| crystal | system | theory | remark | result |
|---|---|---|---|---|
| O-covered Mo(110) (0.50 ML, threefold sites, 2×1) | C atom (in C3H9Si; bonded to 3 H and Si; one of 3 alike) of the adsorbed product of the step SiMe3(NMe2) → SiMe3* + NMe2*, θ = 0.89 nm⁻² | PBEsol ΔSCF on r2SCAN+rVV10 geometries | its lab check passed, but had no case like this; the product may have lower forms; the hole is probably overscreened in this small cell | C 1s XPS peak position on a Fermi-referenced binding-energy scale calibrated with one measured line 284.37 eV |
| a-GaZnO (Ga:Zn = 1:5) | Ga atom (neighbours O at 1.80, 1.83, 1.85 and 1.86 Å; nearest metal Zn at 2.76 Å), no defects, quench #1 | r2SCAN | not checked against measurements; a learned potential made the glass | initial-state Ga 1s core-level binding energy shift relative to the Ga average in the defect-free film -0.32 eV |
| aqueous [Ru(CH3S)(H2O)5]²⁺ | octahedral, doublet, ligand bound by 1 thiol S; ligand, in any protonation state: methanethiolate | ωB97M-V/SMD//B3LYP-D4 with no outer waters | - | Wiberg bond order from Ru to the ligand's thiol S 1.16; lowest Ru–OH2 Wiberg bond index 0.20; largest Ru–water Wiberg bond order 0.33 |
| dissociative (e,2e) reaction of gas-phase BrF yielding Br⁺ and atomic F | - | ωB97M-V//ωB97X-D3(BJ) | not checked against measurements | thermodynamic threshold (T = 0 K) 14.20 eV |